Simulation summary

At the r²SCAN with HSE06's shift level, amorphous Ge14Te78Se8 (remark: a learned potential made the glass; this method failed a lab check: Tauc gap, between like materials) shows a computed Tauc optical gap of 0.714 eV.
At the r²SCAN with HSE06's shift level, indium-germanium-arsenic-tellurium glass (8 at.% In, 9 at.% Ge, 10 at.% As and 73 at.% Te) (remark: a learned potential made the glass; this method failed a lab check: Tauc gap, between like materials) shows a computed Tauc optical gap of 0.724 eV.
According to r²SCAN with HSE06's shift, silicon-tellurium-selenium glass (28 at.% Si, 58 at.% Te and 14 at.% Se) (remark: a learned potential made the glass; this method failed a lab check: Tauc gap, between like materials) has a computed Tauc optical gap of 1.18 eV.
According to r²SCAN with HSE06's shift, (Ge0.72Ti0.12Hf0.1Te0.06)O2 glass (remark: a learned potential made the glass) has a computed Tauc optical gap of 4.77 eV and a n at 633 nm of 1.787.